DFT results

Task: estimate the HSE06 + Boltzmann transport with a constant mean free path result for D019 Ir<sub>3</sub>W (P6<sub>3</sub>/mmc, No. 194) (r2SCAN structure) (remark: not checked against measurements).
Answer: transverse orbital magnetoresistance ratio averaged over three axes for field times mean free path of 100 T nm 0.93 %, transverse orbital magnetoresistance ratio averaged over three axes for field times mean free path of 1000 T nm 27 %, longitudinal orbital MR (three-axis average, field × mean free path = 100 T nm) 0.27 % and longitudinal orbital MR (three-axis average, field × mean free path = 1000 T nm) 6.3 %

Q: What does rev-vdW-DF2//r²SCAN+rVV10 give for the etch step (*Ge)(*Si)GeCl2 + HCl(g) → (*Si)GeCl3 + *GeH (HCl breaking the Ge-Ge back bond; once the site has reacted with 1 Cl2) on chlorine-passivated Si<sub>0.5</sub>Ge<sub>0.5</sub>(100)-2×1 surface with a single Cl bonded to every dimer atom (at the Ge that starts bonded to Cl at 2.18, Cl at 2.27, Si at 2.44 and Ge at 2.52 Å, whose 2.52 Å bond breaks, 1.22 nm² cell) (remark: not checked against measurements; includes the strain of a crowded layer; one random arrangement of the alloy)?
A: The binding energy of the reactant to the surface (negative if bound) is -0.16 eV and the energy change on forming the product from the separated reactants is -0.18 eV.

Task: estimate the ωB97X-D3(BJ) result for gaseous Ni(OAc)⁺ (triplet, cation of: (acetato)nickel).
Answer: q<sub>Hirshfeld</sub>(Ni) 0.93 e, Hirshfeld charge on the acetato ligand 0.07 e, Hirshfeld spin density on Ni 1.67 and Hirshfeld spin population on the acetato ligand 0.34

Task: estimate the r²SCAN result for an O vacancy near the interface of amorphous HfO2 on amorphous InGaZn4O7 (0.9 Å into the amorphous InGaZn4O7 from interface 2, total charge 0, reaction: the O vacancy + H2 → 2 H on its cations) (remark: one path at one site in one model; more than one step, with one saddle converged; only H's modes are counted, with one too many at the saddle; not checked against measurements).
Answer: zero-point energy contribution to the forward reaction barrier for hydrogen (¹H) -0.125 eV, zero-point vibrational energy (ZPVE) correction to the forward barrier height, deuterium case -0.088 eV, ΔZPE‡_rev (H) -0.072 eV, ΔZPE‡_rev (D) -0.051 eV, ΔE<sub>ZPE</sub> (reaction, H) -0.053 eV and ZPE(final state) − ZPE(initial state), D isotope -0.038 eV

Q: What does PBEsol ΔSCF on r²SCAN+rVV10 geometries give for an N atom (in C12H29HfN3; bonded to 2 C and Hf; N-C 1.38 to 1.46 Å, N-Hf 2.10 Å) of the adsorbed product of the step O-Hf(NEt2)3* + H → O-Hf(NEt2)2(NEtCHMe)* + H2 (earlier: Hf(NEt2)4 binds at O-H and loses NEt2 as HNEt2) on α-cristobalite SiO<sub>2</sub>(101) slab with single (Q3) silanols at a coverage of 4.9 nm⁻² (coverage 0.61 per nm²) (remark: not checked against measurements; the product may have lower forms)?
A: The core-level N 1s binding-energy shift (relative to N bonded to 2 C and Hf in gaseous Hf(NEt2)4) is 0.92 eV.

Q: What does rev-vdW-DF2 give for N<sub>2</sub>H<sub>4</sub>* + I* → NH<sub>2</sub>NH* + HI* on TiN(100) (N/Ti termination) (remark: not checked against measurements)?
A: The energy change of the surface reaction, each species adsorbed on its own is 1.62 eV.

Task: estimate the r²SCAN result for a Ga atom (bonded to 4 O; 3.20 Å from the defect) at interstitial H (charge +1; as a hydroxyl; nearest metals In at 2.7 Å, Ga at 2.9 Å, In at 2.9 Å, Ga at 3.2 Å and Ga at 3.3 Å) in amorphous oxide with a metal composition of In:Ga:Zn = 1:2:1 (remark: such values missed their lab check; a learned potential made the glass; includes a lasting rearrangement of the glass).
Answer: nuclear quadrupole coupling constant C_Q of ⁷¹Ga 15.1 MHz and asymmetry parameter η of the electric field gradient tensor 0.44

Q: What does DD-r²SCAN give for interstitial C in monoclinic HfO2 (P21/c) (net spin 0 μB at charge +2 and 1 μB at charge +1) (remark: the host also self-traps holes; such barriers missed their lab check, and real ones can be far lower)?
A: The hole capture barrier E<sub>b</sub> (classical, CCD, initial charge state q = +1) is 0.73 eV and the E<sub>b</sub> (Marcus), hole capture, q = +1 is 0.87 eV.

Task: estimate the ωB97M-V/SMD//B3LYP-D4 result for the aqueous oxidation of the Si-Ge bond of SiHF2-GeH3 (a cluster model of SiGe) by HO2⁻ (3 further explicit waters, etchant at 1 mol/L, multistep oxidation) (remark: this method missed its lab check; ωB97M-V's barriers for Ge and SiGe are far above those from measured etch rates).
Answer: activation free energy at 25 °C (largest rise from the reactants or any earlier minimum) 38.8 kJ/mol and log10(k<sub>Eyring</sub>/s⁻¹) per bond at 25 °C with 1 mol/L etchant 6.0

Task: estimate the GGA-PBEsol result for the 1/2[1 -1 1](3 1 0) APB in ScAl (CsCl structure) (remark: not checked against measurements).
Answer: γ<sub>APB</sub> 0.711 J m⁻²

Q: What does scalar-relativistic r²SCAN give for the boron–cadmium neutral-atom pair in isolation (lowest electronic state found)?
A: The energy of the highest occupied orbital at an internuclear distance of 0.125 Å is -6.20 eV, the energy of the highest occupied orbital at an internuclear distance of 0.15 Å is -6.16 eV, the energy of the highest occupied orbital at an internuclear distance of 0.2 Å is -5.26 eV, the energy of the highest occupied orbital at an internuclear distance of 0.25 Å is -5.45 eV, the energy of the highest occupied orbital at an internuclear distance of 0.3 Å is -5.05 eV and the energy of the highest occupied orbital at an internuclear distance of 0.35 Å is -4.59 eV.

Q: What does r²SCAN + Boltzmann transport with a constant relaxation time give for C15 Cr<sub>2</sub>Ta (r2SCAN structure) (remark: this method missed its lab check on Hall coefficients for a constant mean free path)?
A: The ordinary R<sub>H</sub> (295 K, B → 0) is 2.52 ×10⁻¹⁰ m³/C.

Task: estimate the RPBE ΔSCF on r²SCAN+rVV10 geometries result for a C atom (in CO; bonded to O, and to 2 Ru of the surface) of reacted W(CO)6 (split into C4O4W (on Al and Ru) and 2 × CO (on Ru)) on bare RuAl(110) (coverage 1.00 per nm²) (remark: its lab check passed, but had no case like this; other products may be lower).
Answer: C 1s core-electron binding energy (CEBE) from E<sub>F</sub> on a scale anchored to one measured line 285.63 eV

Task: estimate the PBE0-D3(BJ)//ωB97X-D3(BJ) result for fragmentation of a free Se(SiH<sub>3</sub>) molecule into SiH<sub>3</sub>⁺ + Se⁻ by inelastic electron scattering (remark: not checked against measurements).
Answer: thermodynamic threshold energy at 0 K 9.40 eV

Q: What does r²SCAN on r²SCAN+rVV10 geometries give for a surface Ru atom (bonded to 9 Ru, and to Hf of the adsorbate; level with the adsorbate-free surface's top heavy atom) beside intact adsorbed HfF4 on clean Ru(0001) surface (coverage 0.99 per nm²)?
A: The ground-state partial charge on Ru from Bader analysis is -0.40 e and the Bader charge of Ru with the core hole (hole charge included) is -0.66 e.

Q: What does LDA on r²SCAN+rVV10 geometries give for an m-ZrO<sub>2</sub> (-111) slab in vacuum (P21/c, 5 cation layers) (with 3 NH3 taken up on each face per 44 Å² cell) (remark: not checked against measurements)?
A: The surface energy (mean of both faces, relative to the crystal and free NH3 at 0 K) is 0.00 J m⁻², the total energy referenced to the bulk monoclinic (P21/c) crystal and isolated NH<sub>3</sub> molecules at T = 0 K is -0.1 meV per cation and the mean NH<sub>3</sub> uptake energy per molecule, relative to the adsorbate-free film (negative if downhill) is -1.195 eV.

Task: estimate the ωB97X-D3(BJ) result for gaseous V(NH2)4⁺ (singlet, cation of: tetraamidovanadium).
Answer: zero point energy (ZPE) 2.786 eV

Q: What does r²SCAN give for calcium at the carbon position in 4H-CSi (on the 2b site with 4 Si neighbours at a mean 1.88 Å)?
A: The shortest Ca–Si bond length, q = +4 is 2.40 Å, the displacement of Ca from the lattice site in charge state +4 is 1.08 Å, the shortest Ca–Si bond length, q = +3 is 2.42 Å, the displacement of Ca from the lattice site in charge state +3 is 0.98 Å, the shortest Ca–Si bond length, q = +2 is 2.41 Å and the displacement of Ca from the lattice site in charge state +2 is 0.98 Å.

Q: What does PBEsol ΔSCF on r²SCAN+rVV10 geometries give for an F atom (in ClF2; bonded to Cl) of reacted ClF3 (split into ClF2 (on In and O) and F (on Zn)) on clean a-InGaZnO<sub>4</sub> slab (coverage 0.86 per nm²) (remark: not checked against measurements; one small patch, and a learned potential made the glass; other products may be lower; less sure, as electrons probably drifted into a level that the hole pulls down)?
A: The F 1s BE shift (ref. average of the inequivalent Cl-bonded F atoms in ClF<sub>3</sub> gas) is -1.19 eV.

Task: estimate the optB88-vdW on rev-vdW-DF2 geometries result for an ordered monolayer of the alkyne C12H5F17 (R-C≡CH → RCC* + ½ H2, R = 1H,1H,2H,2H-perfluorodecyl) on bare Cu(111) surface (2.6 molecules per nm², 1 per cell) (remark: not checked against measurements; noisy by about 0.05 eV).
Answer: substrate workfunction (WF) before SAM deposition 5.09 eV

Q: What does HSE06 on r²SCAN+rVV10 geometries give for ZB GaN:Zn,O (2.08% of cations replaced by Zn, 2.08% of anions by O) (stress-free, one quasi-random Ga47ZnN47O cell) (remark: this method missed its lab check)?
A: The computed energy band gap (counting any defect levels) is 2.96 eV.

Task: estimate the r²SCAN result for polar orthorhombic (Pca21) HfO<sub>2</sub> with In on 3.12% of the cation sites and Ta on 3.12% of the cation sites (stress-free, one quasi-random Hf30InTaO64 cell) (remark: not checked against measurements).
Answer: ε<sub>∞</sub> (mean) 4.73

Q: What does ωB97M-V/SMD//B3LYP-D4 give for the aqueous reaction HF + SiCl(OSiH3)3 → SiFCl(OSiH3)2 + SiH3(OH) (undissociated molecules at 1 mol/L in pure water, no explicit solvent) (remark: checked against only a few measurements; the continuum hydrates HF too weakly)?
A: The reaction free energy at 25 °C is -19.7 kJ/mol and the change in electronic energy on reaction is -16.1 kJ/mol.

Q: What does HSE give for Sn adatom on a freestanding 2H-MoSe<sub>2</sub> monolayer (remark: a charge is only barely stable; such values missed their lab check)?
A: The (2+/+) defect level above the top of the valence band is 0.01 eV, the (2+/+) defect level below the bottom of the conduction band is 1.96 eV and the (+2/+1) transition level referenced to vacuum is -5.71 eV.